compound & symmetry & functional & remark & mixing energy relative to K$_2$LiScBr$_6$ and K$_2$LiScI$_6$ in the I4/m structure [meV/atom] \\
\hline
K$_2$LiScI$_3$Br$_3$ & Cm, #8 & r²SCAN+D3(BJ)-ATM & doubtful: it includes the strain energy of another functional's geometry & 0.013 \\